r2SCAN run on Zr6CN3(11-20) surface (space group R3, rhombohedral) finished: surface energy σ = 2.33 J m⁻²
HSE06 with spin-orbit coupling where it matters, at 300 K run on Ga2Al5IrO12 (space group P-1, triclinic), carriers: electrons finished: n-type DOS effective mass m_d* at the HSE06 level = 0.38 m₀
r²SCAN+rVV10 run on PtAuSn2 (space group P-3m1, trigonal) finished: volume = 21.2 Å^3/atom
r²SCAN+U run on Ba7BiCu4Ir4O24 (space group P-4, tetragonal) finished: compression modulus = 113 GPa
r²SCAN+rVV10 run on BaYbS2 (space group R-3m, rhombohedral) finished: compression modulus = 57 GPa
r²SCAN+rVV10 run on TlAlAs2 (space group P-4m2, tetragonal), face: (0 0 1) finished: average surface energy of the equilibrium crystal shape = 0.70 J m⁻², relative area of the most exposed facet family in the Wulff construction = 32 %, ECS flatness = 1.08, elongation of the Wulff polyhedron = 1, Wadell sphericity of the Wulff polyhedron = 0.95, energy of formation of a 5 nm nanocrystal = -0.090 eV per atom
HSE06 run on Sc2Hf5O13 (space group P1, triclinic) finished: theoretical band gap = 6.07 eV
r2SCAN run on Zr4CuAl7(10-12) surface (space group P-3m1, trigonal) finished: surface energy σ = 1.86 J m⁻²
r2SCAN run on Sc2SiTe (space group Cmcm, orthorhombic) finished: shear elastic modulus = 39 GPa, E-modulus = 92 GPa
r2SCAN run on TlBa2TaO6 (space group Fm-3m) finished: density = 8.37 g cm⁻³, E_compound − E_competing phases = -35 meV per atom, cohesive energy = 5.77 eV per atom
r²SCANh run on Cu7Al2O10 (space group C2/m, monoclinic) finished: E_form = -1.44 eV per atom
r2SCAN run on ThMnRh2 (space group Fm-3m, cubic) finished: site magnetic moment (max.) = 4.28 μB, saturation magnetization = 0.72 T, modulus of the electron spin polarization P(E_F) = 33 %, magnetic energy difference ΔE = E_other − E_FM (lowest-energy other order) = 40 meV per magnetic atom
r2SCAN run on SrZrGeO5 (space group C2/c, monoclinic) finished: electron self-trapping energy = 0.20 eV, energy of the self-trapped electron level below the conduction band edge = 2.01 eV, electron self-trapping energy at a metal or metalloid site = 0.20 eV
r2SCAN run on RbBa3TaO6 (space group R-3c) finished: α_V/3 at room temperature (r2SCAN, full QHA) = 15.9 ×10⁻⁶ K⁻¹, absolute ratio of negative- to positive-Grüneisen mode contributions to thermal expansion at room temperature, calculated with r²SCAN = 0.00 %
HSE06 run on Hf2Al4C5 (space group R-3m, rhombohedral) finished: theoretical band gap = 0.00 eV
r²SCAN+U run on Ca3FeAlSi3O12 (space group Ia-3, cubic) finished: E_form = -3.18 eV per atom